compound	symmetry	system	theory	remark	result	lab value
intermetallic Sc$_2$PdAuAg$_2$	Amm2, #38	-	RPA@r²SCAN	-	energy of mixing from ScAuAg and ScPdAg in the I4mm structure 0.798 meV/atom	-
SnZn4Se5	Imm2	+1% biaxial strain in the (001) plane, other dimensions held	PBEsol	-	lowest optical phonon at the zone centre (negative if imaginary) 23.62 cm⁻¹	-
sodium gold sulfide Na$_3$AuS$_2$	R-3c, #167	-	PBEsol	without LO-TO splitting	highest zone-center phonon 365 cm-1	-
AsSeBr	P3m1	-	rev-vdW-DF2	without LO-TO splitting	highest zone-center phonon 255 cm-1	-
yttrium ruthenium germanide YRuGe$_3$	I4mm, #107	-	HSE06	-	volume 18.8 Å³/atom	-
B19 IrMo	Pmma, #51	-	vdW-DF2	-	computed band gap 0.00 eV	band gap 0 eV (a metal, no gap)
intermetallic Mn$_2$CoAl	F-43m, #216	+3% (110) biaxial strain	N12	doubtful	volume 11.6 Å³/atom	-
tantalum cobalt antimonide TaCo$_2$Sb$_2$	P-3m1, #164	-	PET-OMat-S (machine-learned potential)	-	bulk modulus 28 GPa	-